Simulation summary

Be7C2N2 (#115) | DFT-r2SCAN | shear modulus G 211 GPa | Young's modulus E 474 GPa
nickel copper zinc germanide NiCu16ZnGe6 (#6), (0 0 1)-oriented surface | DFT-r2SCAN (remark: on the Cu2ZnGe3 side of (001), next to Cu and Ni) | r2SCAN dissociative adsorption energy of H2 (adjacent fragments) -0.03 eV